At the PBE0-D3(BJ)/SMD//B3LYP-D4 level, H$_{2}$PO$_{4}$⁻-induced Si–O scission of Si(NH$_{2}$)$_{3}$-OSiH$_{3}$ (SiON cluster model) in water (3 further explicit waters, etchant at 1 mol/L, associative path) (remark: this method missed its lab check; in ωB97M-V/SMD it lies below a neighboring minimum, so is no barrier from that side) shows a Gibbs free energy of TS3 (H transfer) relative to the separated reactants at 25 °C of -12.0 kJ/mol.
According to ωB97M-V/C-PCM//B3LYP-D4, aqueous scission of the Si-Si bond in Si(OH)F-Si by HF together with H$_{3}$O⁺ on the edge of a 10-atom silicon cage terminated with H, a cluster model of Si (100) (3 further explicit waters, etchant at 1 mol/L, its parts already together, associative path) (remark: this method missed its lab check; in ωB97M-V/SMD it lies below a neighboring minimum, so is no barrier from that side) has a TS3 Gibbs energy vs. free reactants (2 H transfers, 25 °C) of 88.6 kJ/mol.
According to PBE0-D3(BJ)/SMD//B3LYP-D4, the cleavage of the Zr-O bond in Zr(OH)$_{3}$-OSi(OH)$_{3}$ (a model cluster for Zr silicate) by aqueous H$_{3}$PO$_{4}$ (3 further explicit waters, etchant at 1 mol/L, a path on which the metal first binds the new group) (remark: this method missed its lab check; includes the metal's uptake of water; the metal may hold too few waters; forms with a further bridge, which can be much lower, were left out) has a relative Gibbs energy of TS3 (Zr-O scission, 25 °C, separated reactants = 0) of -21.4 kJ/mol and a ΔG$_{PC}$ relative to isolated reactants (T = 25 °C) of -53.6 kJ/mol.
At the r²SCAN-D4/SMD//B3LYP-D4 level, Zr–O bond cleavage in Zr(OH)$_{3}$-OZr(OH)$_{3}$ (a cluster model of ZrO$_{2}$) by H$_{2}$SO$_{4}$ in aqueous solution (3 further explicit waters, etchant at 1 mol/L, its parts already together, a path on which the metal first binds the new group) (remark: this method missed its lab check; in ωB97M-V/SMD it lies below a neighboring minimum, so is no barrier from that side; includes the metal's uptake of water; the metal may hold too few waters; forms with a further bridge, which can be much lower, were left out) shows a Gibbs free energy of TS3 (H transfer) relative to the separated reactants at 25 °C of -120.8 kJ/mol.
According to ωB97M-V/C-PCM//B3LYP-D4, aqueous-phase Ge–O bond scission by HF + H$_{3}$O⁺ in the GeO model cluster Ge(OH)-OGeOH (3 further explicit waters, etchant at 1 mol/L, its parts already together, associative path) (remark: this method missed its lab check; in ωB97M-V/SMD it lies below a neighboring minimum, so is no barrier from that side) has a Gibbs free energy of TS3 (H transfer) relative to the separated reactants at 25 °C of -42.1 kJ/mol.
According to PBE0-D3(BJ)/SMD//B3LYP-D4, the aqueous-phase hydrolysis of the Si-Ge linkage by water in the SiF$_{3}$-Ge(SiH$_{3}$)$_{3}$ cluster representing SiGe (3 further explicit waters, in pure water, associative path) (remark: this method missed its lab check; in ωB97M-V/SMD it lies below a neighboring minimum, so is no barrier from that side) has a Gibbs free energy of TS3 (H transfer) relative to the separated reactants at 25 °C of 27.9 kJ/mol.
At the ωB97M-V/C-PCM//B3LYP-D4 level, Si–N bond cleavage by F⁻ in the silicon nitride cluster model Si(OH)$_{3}$-NHSiH$_{3}$ in aqueous solution (4 further explicit waters, etchant at 1 mol/L, associative path) (remark: this method missed its lab check; in ωB97M-V/SMD it lies below a neighboring minimum, so is no barrier from that side) shows a Gibbs free energy of TS3 (H transfer) relative to the separated reactants at 25 °C of 47.2 kJ/mol and a ΔG(isolated reactants → Si–N cleavage TS4) at 25 °C of 32.7 kJ/mol.
At the LC-ωPBE-D3(BJ)/SMD//B3LYP-D4 level, the aqueous cleavage of the Hf-O bond of HfF3-OSi(OH)3 (a cluster model of a silicate of Hf) by HF2⁻ (3 further explicit waters, etchant at 1 mol/L, a path on which the metal first binds the new group) (remark: this method missed its lab check; in ωB97M-V/SMD it lies below a neighboring minimum, so is no barrier from that side; includes the metal's uptake of water; the metal may hold too few waters; forms with a further bridge, which can be much lower, were left out) shows a Gibbs free energy of TS3 (H transfer) relative to the separated reactants at 25 °C of -133.1 kJ/mol.
According to ωB97M-V/C-PCM//B3LYP-D4, the Si-N cleavage reaction in silicon nitride wet etching by aqueous OH⁻ (model cluster Si(OH)$_{3}$-NHSiH$_{3}$) (6 further explicit waters, etchant at 1 mol/L, associative path) (remark: this method missed its lab check; in ωB97M-V/SMD it lies below a neighboring minimum, so is no barrier from that side) has a relative Gibbs energy of TS3 (Si-N scission, 25 °C, separated reactants = 0) of 19.5 kJ/mol.
At the LC-ωPBE-D3(BJ)/SMD//B3LYP-D4 level, the aqueous cleavage of the Si-O bond of SiF3-OSiH3 (a cluster model of SiO2) by F⁻ (4 further explicit waters, etchant at 1 mol/L, associative path) (remark: this method missed its lab check; in ωB97M-V/SMD it lies below a neighboring minimum, so is no barrier from that side) shows a TS3 Gibbs energy vs. free reactants (2 H transfers, 25 °C) of 0.0 kJ/mol and a free energy of the H-transfer transition state TS4 relative to the isolated reactants at 25 °C of -3.9 kJ/mol.
According to ωB97M-V/SMD//B3LYP-D4, Si–Si bond scission by OH⁻ in water for the silicon model cluster SiF$_{3}$–SiH(SiH$_{3}$)$_{2}$ (3 further explicit waters, etchant at 1 mol/L, associative path) (remark: this method missed its lab check; in ωB97M-V/SMD it lies below a neighboring minimum, so is no barrier from that side) has a Gibbs free energy of TS3 (H transfer) relative to the separated reactants at 25 °C of -35.4 kJ/mol and a free energy of the H-transfer transition state TS4 relative to the isolated reactants at 25 °C of -24.2 kJ/mol.
According to DLPNO-CCSD(T)/CBS//B3LYP-D4 plus ωB97M-V/SMD solvation, the aqueous cleavage of the Si-O bond of Si(OH)F2-OSiH3 (a cluster model of SiO2) by HF (no further explicit waters, etchant at 1 mol/L, associative path) (remark: this method missed its lab check; in ωB97M-V/SMD it lies below a neighboring minimum, so is no barrier from that side) has a relative Gibbs energy of TS3 (Si-O scission, 25 °C, separated reactants = 0) of 20.0 kJ/mol.
At the ωB97M-V/SMD//B3LYP-D4 level, the aqueous cleavage of the B-N bond of B(NH2)2-NHB(NH2)2 (a cluster model of boron nitride) by HF with H3O⁺ (3 further explicit waters, etchant at 1 mol/L, its parts already together, associative path) (remark: this method missed its lab check; in ωB97M-V/SMD it lies below a neighboring minimum, so is no barrier from that side) shows a Gibbs free energy of TS3 (H transfer) relative to the separated reactants at 25 °C of -57.2 kJ/mol and a free energy of the H-transfer transition state TS4 relative to the isolated reactants at 25 °C of -60.1 kJ/mol.